DFT results

intermediate of HF/H3O⁺-mediated Ga-O bond scission in GaCl2(H2O)-OGa(OH)2(H2O), a cluster model of Ga2O3, in aqueous solution, 3 further explicit waters, etchant at 1 mol/L, its parts already together, a path on which the metal first binds the new group; at this point: with the bond whole and a new group other than water on the metal by B3LYP-D4/C-PCM => Ga–O distance to the leaving group 1.863 angstrom, Ga–F bond distance (new bond) 1.849 angstrom, new bond–leaving group bond angle 101 degrees